Q: What does GGA-PBEsol give for HfTaGaC (P3̄m1)?
A: The lowest q = 0 optical phonon frequency ν_opt (minus sign if imaginary) is 58.29 cm⁻¹.

Q: What does vdW-DF-C09 give for zinc substituting for gallium (Zn_Ga) in V₂RhGa (I4/mmm) (sublattice concentration 1/8)?
A: The density of states N(E) averaged over approximately E_F ± 0.4 eV is 0.797 states/eV per atom.

Task: estimate the r²SCAN result for CaHfCu₄Al₂ (P6̄m2).
Answer: a 4.234 angstrom and length of lattice vector c 8.490 angstrom

Task: estimate the HSE result for a neutral missing zinc atom (v_Zn) (site 2 of 2) in MgIr₄Zn₂Ga (P4/mmm) (32-atom supercell).
Answer: density of states N(E) averaged over approximately E_F ± 0.4 eV 0.370 states/eV per atom

Task: estimate the HISS result for PbHg4Se5 (Imm2).
Answer: calculated band-gap energy 1.24 eV

Task: estimate the HSE12 result for Ta₅Co (100) (Cmmm) (slab thickness = 9.1 Å) (remark: doubtful: it includes the strain energy of another functional's geometry).
Answer: surface formation energy 2.51 J m-2

Q: What does SOGGA give for the (0001) surface of Pt2AuTe3 (P-3m1) (15.3 Å film)?
A: The density of states N(E) averaged over approximately E_F ± 0.2 eV is 0.342 states/eV per atom.

Q: What does r²SCAN give for gamma-CuI (110) (slab thickness = 10.5 Å)?
A: The surface formation energy is 0.14 J m-2.

Task: estimate the r²SCAN+SOC result for Ta2Pd3 (I4/mmm) (remark: doubtful: it includes the strain energy of another functional's geometry).
Answer: E_form -0.31 eV atom⁻¹

Task: estimate the r²SCAN result for Ga2SSe2 (Cc).
Answer: calculated largest gap near E_F 2.040 eV and calculated energy gap between occupied and unoccupied states 2.040 eV

Task: estimate the GGA-PBEsol result for lead substituting for scandium (Pb_Sc) in thortveitite-type Sc₂Si₂O₇ (sublattice concentration 1/6).
Answer: energy of substitution 7.28 eV

Q: What does GGA-PBEsol give for the (11-20) surface of Pt2SnBi (P-6m2) (8.5 Å film)?
A: The surface formation energy is 0.94 J m-2.

Task: estimate the optB86b-vdW result for molybdenum substituting for vanadium (Mo_V) in VW₂GeSi₅ (I4mm) (sublattice concentration 1/4).
Answer: density of states N(E) averaged over approximately E_F ± 0.4 eV 0.247 states/eV per atom

Task: estimate the LDA result for a neutral missing bromine atom (v_Br) (next to 1 Pt) in Cs₂PtHgBr₆ (I4/mmm) (30-atom simulation cell, with respect to the elemental phases) (remark: doubtful: it includes the strain energy of another functional's geometry).
Answer: formation energy 3.02 eV

Task: estimate the HSE result for germanium substituting for gallium (Ge_Ga) (next to 3 As and 1 Te) in Ga₅As₃Te₃ (Pmm2) (sublattice concentration 1/15) (remark: doubtful: it includes the strain energy of another functional's geometry).
Answer: energy of substitution 1.83 eV

Task: estimate the SG4 result for neutral interstitial carbon (Cᵢ) in LiScC₂O₆ (R3̄) (30-atom supercell).
Answer: calculated largest gap near E_F 1.646 eV and calculated energy gap between occupied and unoccupied states 1.646 eV

Q: What does PET-OMAD-S (machine-learned potential) give for the (0001) surface of Ca2RuZn6 (P-3m1) (17.4 Å film)?
A: The surface formation energy is 0.86 J m-2.

Task: estimate the PBEsol+SOC result for LaScIn (P4/nmm).
Answer: volume per atom 28.7 Å³/atom

Q: What does r²SCAN+rVV10 give for Sc₂Mn₂CSi₂ (100) (I4/mmm) (slab thickness = 3.8 Å) (remark: doubtful: it includes the strain energy of another functional's geometry)?
A: The surface formation energy is 1.72 J m-2.

Task: estimate the optB88-vdW result for HfTi₂MoN₄ (P3̄m1).
Answer: calculated band-gap energy 0.00 eV

Q: What does GGA-PBEsol give for Br substituting for Se (site 3 of 4) in MgPb2Se3 (P-3m1) (1 in 18)?
A: The energy of substitution is -0.06 eV.

Task: estimate the MACE-MPA-0 (machine-learned potential) result for germanium substituting for gallium (Ge_Ga) in Y₅Cu₄Ga (P4/mmm) (sublattice concentration 1/4).
Answer: energy of substitution -0.18 eV

Task: estimate the TM result for a (100) slab of SrAg₂GaSi (approximately 9 Å thick, indexed in the ordered unit cell, with Au on the outermost Ag sites).
Answer: density of states N(E) averaged over approximately E_F ± 0.2 eV 0.363 states/eV per atom

Q: What does r²SCAN give for indium substituting for cadmium (In_Cd) (site 3 of 4) in Cd₄Zn₄Se₇Te (P3m1) (sublattice concentration 1/12)?
A: The energy of substitution is 1.03 eV.

Q: What does r²SCAN+SOC give for gallium substituting for silicon (Ga_Si) (site 3 of 3) in Ti₁₃Si₃ (Pmm2) (sublattice concentration 1/6)?
A: The density of states N(E) averaged over approximately E_F ± 0.4 eV is 0.951 states/eV per atom.

Task: estimate the r²SCAN+SOC result for aluminum substituting for gallium (Al_Ga) in Ti₆Ga₂P (P6̄2m) (sublattice concentration 1/6).
Answer: energy of substitution 0.54 eV

Task: estimate the GGA-PBEsol result for USbBi (P4/nmm).
Answer: density of states N(E) averaged over approximately E_F ± 0.4 eV 2.254 states/eV per atom and max. atomic spin moment m_s 1.977 Bohr magnetons

Task: estimate the r²SCAN result for scandium substituting for tantalum (Sc_Ta) (site 2 of 2) in TaSi₂C₃ (Cm) (sublattice concentration 1/6).
Answer: a 11.97 angstrom, lattice parameter b 3.187 angstrom, length of lattice vector c 7.691 angstrom, average distance from the impurity site to the 4 nearest atoms 2.141 angstrom and volumetric strain based on volume per atom 0.478 %

Q: What does r²SCAN give for a neutral missing cesium atom (v_Cs) in CsSnFBr₂ (P1̄) (30-atom simulation cell, with respect to the elemental phases)?
A: The formation energy is 4.44 eV.

Task: estimate the rev-vdW-DF2 result for lead substituting for gallium (Pb_Ga) (site 1 of 2) in InGa₂Al₂Sb₅ (Cm) (sublattice concentration 1/6).
Answer: calculated energy gap between occupied and unoccupied states 0.000 eV

Q: What does HSE12s give for V₆Cr₅In (Immm)?
A: The calculated band-gap energy is 0.00 eV.

Q: What does GGA-PBEsol give for LaIr2GeSi (I4mm) (remark: without LO-TO splitting)?
A: The ω_max(Γ) is 379 cm⁻¹.